Simulation summary

r²SCAN predicts that the RaPbTeO6 (11-20) surface (P312, No. 149) (slab thickness = 11.0 Å) (remark: doubtful: the cell isn't fully relaxed) has a computed band gap of 1.9 eV.
r²SCAN gives In5As4Sb (I-4, No. 82) a volume of 30 Å³ per atom.